Simulation summary

compound  space group  system  theory  remark  result
Cu₂FeAlO₄ (copper iron aluminum oxide)  P3̄m1, trigonal  -  PET-OMat-S (machine-learned potential)  -  lowest optical phonon at the zone centre (negative if imaginary) 60.49 cm⁻¹
ordered ZnS₀.₅Se₀.₅  Cm, monoclinic  neutral V_S (site 2 of 3), supercell size: 36 atoms  r²SCAN  -  computed widest gap near the Fermi level 1.721 eV; computed gap between filled and empty levels 1.721 eV
C40 tungsten disilicide  -  vanadium at the Si position, 1-in-18 replacement  PBEsol  doubtful: the moment doesn't fit the electron count, so bands are partly filled on this k-mesh  net spin moment of the cell 0.799 μB; largest spin moment on one atom 0.572 μB
SrZnCl4  I41/a  (001) surface, 3.6 Å film  HSE06  -  mean distance to the nearest neighbour 2.405 Å; distance between the film's outermost nuclei 2.319 Å; shortest distance between two atoms 2.313 Å